First-principles data

DFT (r2SCAN) gives the (101) surface of CeCr2Si2C (P4/mmm) (ending in half a plane of CrC over Si) an outer atoms move out from slab middle (Cr) of -0.09 Å and an outer atoms move out from slab middle (C) of -0.06 Å.

r2SCAN+U gives the MgFeCrO4(110) surface (Imma) (terminated by a half layer of Mg, with 2 O beneath) an outer atoms move out from slab middle (Mg) of -0.85 Å.

DFT (r2SCAN) gives the L12 Mn3Rh(110) surface (terminated by a half layer of MnRh, with 2 Mn beneath) an outer atoms move out from slab middle (Mn) of -0.09 Å and an outer atoms move out from slab middle (Rh) of -0.25 Å.

DFT (r2SCAN) gives the (100) surface of Cr3C (Pnma) (ending in Cr over C) an outer atoms move out from slab middle (Cr) of 0.01 Å.

r2SCAN+U gives the BiMnVO5(113) surface (P-1) (terminated by Bi0.5O (out of BiMnVO5), with a half layer of BiMnVO5, Bi0.5MnVO4 (out of BiMnVO5) and BiMnVO5 beneath) an outer atoms move out from slab middle (Bi) of -0.69 Å.

DFT (r2SCAN) predicts that the ferroelectric orthorhombic HfO2(210) surface (HfO-terminated, with HfO and O beneath) has an outer atoms move out from slab middle (Hf) of -0.70 Å and an outer atoms move out from slab middle (O) of 0.12 Å.

DFT (r2SCAN) predicts that the GaAsO4(001) surface (C222_1) (terminated by a half layer of Ga, with O beneath) has an outer atoms move out from slab middle (Ga) of -1.20 Å.

DFT (r2SCAN) predicts that the (0001) surface of Zr5CoSb3 (P63/mcm) (ending in half a plane of Zr2Co over Zr3Sb3) has an outer atoms move out from slab middle (Zr) of -0.13 Å and an outer atoms move out from slab middle (Co) of -0.38 Å.

r2SCAN+U predicts that the (001) surface of Ba2CoSi2O7 (P-421m) (ending in 2 Ba over 2 O) has an outer atoms move out from slab middle (Ba) of -0.38 Å.

DFT (r2SCAN) gives the BaCoN3(001) surface (C2/m) (N-terminated, with N beneath) an outer atoms move out from slab middle (N) of -0.10 Å.

DFT (r2SCAN) gives the Fe10Si(112) surface (C2/m) (Fe10Si-terminated, with Fe10Si beneath) an outer atoms move out from slab middle (Fe) of -0.01 Å and an outer atoms move out from slab middle (Si) of -0.06 Å.

r2SCAN+rVV10 gives the Cu(NH3)2Br(010) surface (C2/c) (terminated by 2 H, with H2Br beneath) an outer atoms move out from slab middle (H) of -0.01 Å.

r2SCAN+U+rVV10 gives the Ni2Ge(BO3)2(01-15) surface (R-3) (O-terminated, with NiBO2 beneath) an outer atoms move out from slab middle (O) of -0.78 Å.

r2SCAN+rVV10 predicts that the ThSe2(100) surface (Pnma) (Se-terminated, with Se beneath) has an outer atoms move out from slab middle (Se) of -0.25 Å.

r2SCAN+rVV10 gives the Ba2GeAs2(001) surface (P2_1/c) (Ge-terminated, with Ba beneath) an outer atoms move out from slab middle (Ge) of -0.43 Å.

DFT (r2SCAN) gives the SrIr(010) surface (Cmcm) (Sr-terminated, with Ir beneath) an outer atoms move out from slab middle (Sr) of 0.00 Å.